DFT results

[DD-RSH-CAM] InAl3As4 (P-43m), Er on Al's site, an ordered alloy: nearest-neighbor Er-As distance (charge state 0) = 2.75 Å, erbium displacement from the lattice site in the 0 charge state = 0.03 Å